With DFT-PBEsol, we obtain for SnGeO4 (space group P2_1/c) (biaxially strained by +1% in the (001) plane) a strain energy per atom of 1.907 meV atom⁻¹ and an average of the two in-plane principal stresses (tension taken as positive) of 3.155 GPa.
Calculations on intermetallic CoPd3Ni2 (space group Amm2) with DFT-PBE yield a density of states within about 0.2 eV of the Fermi energy of 1.536 states/eV per atom, a spin polarization near the Fermi level of -80.67 % and a largest on-site spin moment of 2.032 μB.
Calculations on intermetallic FeCo (space group R-3m) (constrained to the FePd lattice) with DFT-PBEsol yield an average distance from each atom to its closest neighbor of 2.642 Å and a mean distance d_avg of the 12 nearest atoms from the Co site of 2.659 Å.
Calculations on GeIn (space group Pm-3m) with DFT-r2SCAN yield an average volume per atom of 22.3 A^3/atom.
Calculations on HfTi3O8 (hafnium titanium oxide) (space group I-42m) with HSEsol yield a calculated bandgap energy of 4.03 eV.
With DFT-PBEsol, we obtain for intermetallic NbMnCoTl (space group F-43m) (remark: not the ground state) a mass density of 11.51 g/cc, an average distance from each atom to its closest neighbor of 2.681 Å, a unit-cell edge length a of 6.191 Å and a mean distance d_avg of the 8 nearest atoms from the Tl site of 2.681 Å.
Calculations on Ga2InPAs2 (space group P3m1) (under uniaxial strain of +3% in the [11-20] direction) with GFN1-xTB (tight binding) yield a lowest zone-center optical phonon frequency (negative if imaginary) of 31.36 cm⁻¹.
Experiment gives CrSi2 (P6422) a smallest direct gap of 0.67 eV (optical absorption). Calculations on hexagonal CrSi2 with GW (G0W0 from PBE) yield a calculated min. direct gap of 0.678 eV.